DFT results

crystal	system	method	remark	result
Ge-Ge bond breaking by HF in aqueous germanium etching (cluster model GeHF$_{2}$-GeH$_{3}$)	associative pathway, 3 additional explicit waters, etchant concentration 1 mol/L	PBE0-D3(BJ)/SMD//B3LYP-D4	this method missed its lab check; the vibrations don't confirm a saddle	G(TS2) − G(separated reactants) for the Ge–Ge bond-breaking step at 25 °C 162.0 kJ mol⁻¹
aqueous cleavage of the Si-Si bond of SiH2(OH)-SiH2PH2 (a cluster model of phosphorus-doped silicon) by OH⁻	associative pathway, 3 additional explicit waters, etchant concentration 1 mol/L	ωB97M-V/C-PCM//B3LYP-D4	this method missed its lab check; in ωB97M-V/SMD it lies below a neighboring minimum, so is no barrier from that side	G(TS2) − G(separated reactants) for the Si–Si bond-breaking step at 25 °C 0.9 kJ mol⁻¹
reaction of H$_{3}$O⁺(aq) with the SiO$_{2}$ model cluster SiF$_{3}$-OSi(OSiH$_{3}$)$_{3}$ that hydrolyzes the Si–O bond	associative pathway, 3 additional explicit waters, etchant concentration 1 mol/L	PBE0-D3(BJ)/SMD//B3LYP-D4	this method missed its lab check; in ωB97M-V/SMD it lies below a neighboring minimum, so is no barrier from that side; probably too high, as the hydronium must stay beside the bond	G$_{rel}$ of the 2nd TS (H transfer, 25 °C, reference: reactants at infinite separation) 55.2 kJ mol⁻¹
aqueous-phase scission of the silicon–nitrogen bond in Si(CH$_{3}$)$_{3}$-NHSiH$_{3}$ (a molecular model for SiCN) by the HF$_{2}$⁻ ion	associative pathway, 3 additional explicit waters, etchant concentration 1 mol/L	r²SCAN-D4/SMD//B3LYP-D4	this method missed its lab check; in ωB97M-V/SMD it lies below a neighboring minimum, so is no barrier from that side	ΔG‡(TS2) with respect to the separated reactants for Si–N bond scission at 25 °C 47.1 kJ mol⁻¹
Si-O scission by HF with H$_{3}$PO$_{4}$ (aqueous, SiO$_{2}$ modeled as the cluster Si(OSiH$_{3}$)$_{2}$(OH)-OSiH$_{3}$)	associative mechanism, 3 additional explicit waters, preformed etchant complex at 1 mol/L	ωB97M-V/SMD//B3LYP-D4	this method missed its lab check; in ωB97M-V/SMD it lies below a neighboring minimum, so is no barrier from that side	G$_{rel}$ of the 2nd TS (H transfer, 25 °C, reference: reactants at infinite separation) 44.8 kJ mol⁻¹
the aqueous cleavage of the Si-N bond of Si(OH)2-NH in the ring Si(OH)2NH(SiH2NH) (a cluster model of silicon nitride) by water	3 further explicit waters, in pure water, associative path	r²SCAN-D4/SMD//B3LYP-D4	this method missed its lab check; in ωB97M-V/SMD it lies below a neighboring minimum, so is no barrier from that side	Gibbs free energy ΔG at 25 °C of the second transition state, involving cleavage of the Si–N bond and 3 hydrogen transfers, referenced to infinitely separated reactants 19.8 kJ mol⁻¹
Ti–O bond cleavage in Ti(OH)$_{3}$-OTi(OH)$_{3}$ (a cluster model of TiO$_{2}$) by H$_{2}$SO$_{4}$ in aqueous solution	3 additional explicit water molecules, 1 M preassociated etchant, incoming ligand binds to the metal first	LC-ωPBE-D3(BJ)/SMD//B3LYP-D4	this method missed its lab check; in ωB97M-V/SMD it lies below a neighboring minimum, so is no barrier from that side; includes the metal's uptake of water; the metal may hold too few waters; forms with a further bridge, which can be much lower, were left out	ΔG‡(TS2) with respect to the separated reactants for Ti–O bond scission at 25 °C -21.0 kJ mol⁻¹
In–O bond cleavage in In(OH)$_{2}$(H$_{2}$O)-OIn(OH)$_{2}$(H$_{2}$O) (a cluster model of In$_{2}$O$_{3}$) by H$_{3}$PO$_{4}$ in aqueous solution	microsolvated by 3 extra waters, 1 mol/L etchant, metal binds the entering ligand first	LC-ωPBE-D3(BJ)/SMD//B3LYP-D4	this method missed its lab check; in ωB97M-V/SMD it lies below a neighboring minimum, so is no barrier from that side; includes the metal's uptake of water; the metal may hold too few waters; forms with a further bridge, which can be much lower, were left out	G$_{rel}$ of the 2nd TS (H transfer, 25 °C, reference: reactants at infinite separation) -81.0 kJ mol⁻¹
the aqueous cleavage of the Si-N bond of Si(NH2)2F-NHSiH3 (a cluster model of silicon nitride) by acid hydrolysis with H3O⁺	6 further explicit waters, etchant at 1 mol/L, associative path	PBE0-D3(BJ)/SMD//B3LYP-D4	this method missed its lab check; in ωB97M-V/SMD it lies below a neighboring minimum, so is no barrier from that side	Gibbs energy ΔG at 25 °C of transition state 2 (2 hydrogen transfers) referenced to infinitely separated reactants -22.6 kJ mol⁻¹; Gibbs energy of the hydrogen-transfer transition state TS5 referenced to infinitely separated reactants at 25 °C -50.1 kJ mol⁻¹
wet-etch step in which aqueous HF$_{2}$⁻ and NH$_{4}$⁺ together break the Mo-O bond of the MoO$_{3}$ model MoO$_{2}$(OH)-OMoO$_{2}$OH	3 additional explicit water molecules, 1 M preassociated etchant, incoming ligand binds to the metal first	LC-ωPBE-D3(BJ)/SMD//B3LYP-D4	this method missed its lab check; in ωB97M-V/SMD it lies below a neighboring minimum, so is no barrier from that side; includes the metal's uptake of water; the metal may hold too few waters; forms with a further bridge, which can be much lower, were left out	Gibbs free energy ΔG at 25 °C of the second transition state, involving cleavage of the Mo–O bond and 2 hydrogen transfers, referenced to infinitely separated reactants 10.5 kJ mol⁻¹
cleavage of the Si-N bond in SiF$_{3}$-NHSiH$_{3}$ (Si3N4 cluster model) by aqueous F⁻ in the presence of NH$_{4}$⁺	associative mechanism, 3 additional explicit waters, preformed etchant complex at 1 mol/L	r²SCAN-D4/SMD//B3LYP-D4	this method missed its lab check; in ωB97M-V/SMD it lies below a neighboring minimum, so is no barrier from that side	G(TS2) − ΣG(isolated reactants) for the Si–O bond-forming step at 25 °C 4.3 kJ mol⁻¹; ΔG(TS4) vs. separated reactants (2 H transfers, 25 °C) -42.6 kJ mol⁻¹
water-induced splitting of the Si–N linkage of Si(NH$_{2}$)$_{3}$-NHSiF$_{3}$ (a molecular model of silicon nitride) in aqueous media	in neat water with 3 additional explicit waters, associative route	ωB97M-V/SMD//B3LYP-D4	this method missed its lab check; in ωB97M-V/SMD it lies below a neighboring minimum, so is no barrier from that side	Gibbs energy ΔG at 25 °C of transition state 2 (2 hydrogen transfers) referenced to infinitely separated reactants 68.7 kJ mol⁻¹
aqueous cleavage of the Sn-O bond of Sn(OH)3-OIn(OH)2(H2O) (a cluster model of an oxide of In, Ga, Zn or Sn, such as IGZO or ITO) by H2O2 (keeping its O-O bond)	microsolvated by 3 extra waters, 1 mol/L etchant, metal binds the entering ligand first	ωB97M-V/SMD//B3LYP-D4	this method missed its lab check; in ωB97M-V/SMD it lies below a neighboring minimum, so is no barrier from that side; includes the metal's uptake of water; the metal may hold too few waters; forms with a further bridge, which can be much lower, were left out	G$_{rel}$ of the 2nd TS (H transfer, 25 °C, reference: reactants at infinite separation) -88.9 kJ mol⁻¹
hydrolysis of the Ga–P bond in the GaP cluster model Ga(OH)$_{2}$(H$_{2}$O)-PH$_{2}$ by H2O in aqueous solution	hydrolytic cleavage in neat water with 4 additional explicit waters	r²SCAN-D4/SMD//B3LYP-D4	this method missed its lab check; in ωB97M-V/SMD it lies below a neighboring minimum, so is no barrier from that side; includes the metal's uptake of water; the metal may hold too few waters	ΔG‡(TS2) with respect to the separated reactants for Ga–P bond scission at 25 °C -4.5 kJ mol⁻¹
aqueous-phase scission of the silicon–nitrogen bond in Si(NH$_{2}$)$_{3}$-N(CH$_{3}$)$_{2}$ (a molecular model for SiCN) by the OH⁻ ion	associative pathway, 3 additional explicit waters, etchant concentration 1 mol/L	ωB97M-V/C-PCM//B3LYP-D4	this method missed its lab check; in ωB97M-V/SMD it lies below a neighboring minimum, so is no barrier from that side	G$_{rel}$ of the 2nd TS (H transfer, 25 °C, reference: reactants at infinite separation) 53.7 kJ mol⁻¹
SiGe cluster model SiH(GeH$_{3}$)F-H undergoing Si-H oxidation by aqueous HO$_{2}$⁻	extra explicit H2O: 3, etchant: 1 mol/L, reaction type: multistep oxidation	ωB97M-V/SMD//B3LYP-D4	this method missed its lab check; probably too high, as this functional overestimates saddles with a long O-O bond	G$_{rel}$ of TS2 (H–O formation + Si–H scission + O–O scission + H transfer, 25 °C, zero at isolated reactants) 38.0 kJ mol⁻¹
wet-etch step in which aqueous HF$_{2}$⁻ and NH$_{4}$⁺ together break the Si-O bond of the SiO$_{2}$ model Si(OSiH$_{3}$)(OH)$_{2}$-OSiH$_{3}$	associative mechanism, 3 additional explicit waters, preformed etchant complex at 1 mol/L	r²SCAN-D4/SMD//B3LYP-D4	this method missed its lab check; in ωB97M-V/SMD it lies below a neighboring minimum, so is no barrier from that side	G$_{rel}$ of the 2nd TS (H transfer, 25 °C, reference: reactants at infinite separation) 31.4 kJ mol⁻¹; ΔG(TS3, Si–O cleavage) vs. separated reactants at 25 °C 31.6 kJ mol⁻¹
aqueous-phase scission of the gallium–phosphorus bond in Ga(OH)$_{2}$(H$_{2}$O)-PH$_{2}$ (a molecular model for GaP) by the OH⁻ ion	1 further explicit water, etchant at 1 mol/L, hydrolysis	LC-ωPBE-D3(BJ)/SMD//B3LYP-D4	this method missed its lab check; in ωB97M-V/SMD it lies below a neighboring minimum, so is no barrier from that side; includes the metal's uptake of water; the metal may hold too few waters; with so few waters the separated reactants lie too high, so the etchant seems too reactive	G$_{rel}$ of the 2nd TS (H transfer, 25 °C, reference: reactants at infinite separation) 1.3 kJ mol⁻¹
the aqueous cleavage of the Si-Si bond of SiH3-SiH3 (a cluster model of silicon) by HF2⁻	3 further explicit waters, etchant at 1 mol/L, associative path	ωB97M-V/C-PCM//B3LYP-D4	this method missed its lab check; no saddle was found, so a constrained structure stands in for it; in ωB97M-V/SMD it lies below a neighboring minimum, so is no barrier from that side	G(TS2) − G(separated reactants) for the Si–Si bond-breaking step at 25 °C 90.0 kJ mol⁻¹
Si–N bond cleavage in the silicon nitride cluster model SiF$_{3}$-NHSiH$_{3}$ by two HF molecules in aqueous solution	associative mechanism, 3 additional explicit waters, preformed etchant complex at 1 mol/L	ωB97M-V/C-PCM//B3LYP-D4	this method missed its lab check; in ωB97M-V/SMD it lies below a neighboring minimum, so is no barrier from that side	G$_{rel}$ of the 2nd TS (H transfer, 25 °C, reference: reactants at infinite separation) 17.5 kJ mol⁻¹
aqueous Si–C hydrolysis by H2O in SiC or SiCO modeled as a Si(CH$_{2}$SiH$_{3}$)$_{2}$F-CH$_{2}$SiH$_{3}$ cluster	in neat water with 3 additional explicit waters, associative route	r²SCAN-D4/SMD//B3LYP-D4	this method missed its lab check; in ωB97M-V/SMD it lies below a neighboring minimum, so is no barrier from that side	G$_{rel}$ of the 2nd TS (H transfer, 25 °C, reference: reactants at infinite separation) 101.5 kJ mol⁻¹
the aqueous cleavage of the Si-O bond of Si(OH)-O at a corner of the cube Si8O12, whose other corners bear H (a cluster model of SiO2) by HF with H3O⁺	3 further explicit waters, etchant at 1 mol/L, its parts already together, associative path	ωB97M-V/C-PCM//B3LYP-D4	this method missed its lab check; in ωB97M-V/SMD it lies below a neighboring minimum, so is no barrier from that side	G$_{rel}$ of the 2nd TS (H transfer, 25 °C, reference: reactants at infinite separation) 53.9 kJ mol⁻¹
the aqueous oxidation of the Ge-Te bond of GeH2(OH)-TeGeH3 (a cluster model of GeTe) by H2O2	3 further explicit waters, etchant at 1 mol/L, multistep oxidation	PBE0-D3(BJ)/SMD//B3LYP-D4	this method missed its lab check; in ωB97M-V/SMD it lies below a neighboring minimum, so is no barrier from that side	Gibbs energy ΔG at 25 °C of transition state 2 (2 hydrogen transfers) referenced to infinitely separated reactants -120.2 kJ mol⁻¹
Si–N bond-breaking step in wet etching of silicon nitride by aqueous HF (SiF-NH at one corner of a Si$_{4}$(NH)$_{6}$ cage cluster, H at the others)	associative pathway, 3 additional explicit waters, etchant concentration 1 mol/L	r²SCAN-D4/SMD//B3LYP-D4	this method missed its lab check; in ωB97M-V/SMD it lies below a neighboring minimum, so is no barrier from that side	ΔG‡(TS2) with respect to the separated reactants for Si–N bond scission at 25 °C -49.7 kJ mol⁻¹
attack by HF$_{2}$⁻(aq) on the SiON model cluster Si(OSiH$_{3}$)(NH$_{2}$)$_{2}$-NHSiH$_{3}$ with rupture of the Si–N bond	associative pathway, 3 additional explicit waters, etchant concentration 1 mol/L	ωB97M-V/C-PCM//B3LYP-D4	this method missed its lab check; in ωB97M-V/SMD it lies below a neighboring minimum, so is no barrier from that side	G$_{rel}$ of the 2nd TS (H transfer, 25 °C, reference: reactants at infinite separation) 55.5 kJ mol⁻¹; G$_{rel}$ of the 3rd TS (H transfer, T = 25 °C, zero at separated reactants) 57.4 kJ mol⁻¹
hydrolytic B-O cleavage of BF$_{2}$-OSi(OH)$_{3}$ (a cluster representing borosilicate glass) by aqueous acid (H$_{3}$O⁺)	associative pathway, 3 additional explicit waters, etchant concentration 1 mol/L	r²SCAN-D4/SMD//B3LYP-D4	this method missed its lab check; in ωB97M-V/SMD it lies below a neighboring minimum, so is no barrier from that side; probably too high, as the hydronium must stay beside the bond	G$_{rel}$ of the 2nd TS (H transfer, 25 °C, reference: reactants at infinite separation) -0.2 kJ mol⁻¹
H$_{3}$PO$_{4}$-promoted Si–N hydrolysis of the silicon nitride model cluster Si(NH$_{2}$)(OH)$_{2}$-N(SiH$_{3}$)$_{2}$ in water	associative pathway, 3 additional explicit waters, etchant concentration 1 mol/L	PBE0-D3(BJ)/SMD//B3LYP-D4	this method missed its lab check; in ωB97M-V/SMD it lies below a neighboring minimum, so is no barrier from that side	G$_{rel}$ of the 2nd TS (H transfer, 25 °C, reference: reactants at infinite separation) -0.3 kJ mol⁻¹
Si-O scission by HF with HCl (aqueous, SiO$_{2}$ modeled as the cluster Si(OSiH$_{3}$)$_{2}$(OH)-OSiH$_{3}$)	associative mechanism, 3 additional explicit waters, preformed etchant complex at 1 mol/L	PBE0-D3(BJ)/SMD//B3LYP-D4	this method missed its lab check; in ωB97M-V/SMD it lies below a neighboring minimum, so is no barrier from that side	G$_{rel}$ of the 2nd TS (H transfer, 25 °C, reference: reactants at infinite separation) 47.3 kJ mol⁻¹
splitting of SiF$_{3}$–CH$_{3}$ (a cluster mimicking low-k organosilica) at the Si–C bond by F⁻ in water	no further explicit waters, etchant at 1 mol/L, associative path	ωB97M-V/SMD//B3LYP-D4	this method missed its lab check; no saddle was found, so a constrained structure stands in for it; with so few waters the separated reactants lie too high, so the etchant seems too reactive	Gibbs energy of the second transition state relative to the separated reactants (Si-C breaks, 25 °C) 161.4 kJ/mol
Si–N bond cleavage by F⁻ in the silicon nitride cluster model Si(NHSiH$_{3}$)$_{2}$(NH$_{2}$)-NH$_{2}$ in aqueous solution	associative pathway, 3 additional explicit waters, etchant concentration 1 mol/L	PBE0-D3(BJ)/SMD//B3LYP-D4	this method missed its lab check; in ωB97M-V/SMD it lies below a neighboring minimum, so is no barrier from that side	G$_{rel}$ of the 2nd TS (H transfer, 25 °C, reference: reactants at infinite separation) 40.1 kJ mol⁻¹
the aqueous cleavage of the Si-O bond of Si(OSiH3)3-OH (a cluster model of SiO2) by H3PO4 with H3O⁺	3 further explicit waters, etchant at 1 mol/L, its parts already together, associative path	PBE0-D3(BJ)/SMD//B3LYP-D4	this method missed its lab check; in ωB97M-V/SMD it lies below a neighboring minimum, so is no barrier from that side	ΔG‡(TS2) with respect to the separated reactants for Si–O bond scission at 25 °C 51.6 kJ mol⁻¹
Si(SiH$_{3}$)(OH)$_{2}$-H + CH3COOOH reaction (Si-H oxidation in water, cluster model of Si)	extra explicit H2O: 3, etchant: 1 mol/L, reaction type: multistep oxidation	PBE0-D3(BJ)/SMD//B3LYP-D4	this method missed its lab check; in ωB97M-V/SMD it lies below a neighboring minimum, so is no barrier from that side	G$_{rel}$ of the 2nd TS (H transfer, 25 °C, reference: reactants at infinite separation) 44.1 kJ mol⁻¹